Simulation summary

r2SCAN gives Sc2PdSi2 in C2/m, no. 12 (+2.4% strain applied along the [001] axis) a lattice constant a of 10.10 Å, a lattice constant b of 4.042 Å, a lattice constant c of 9.769 Å, a density of 4.794 g/cm³, a mean distance to the nearest neighbour of 2.573 Å and a shortest distance from Pd to its first shell of neighbours of 2.406 Å.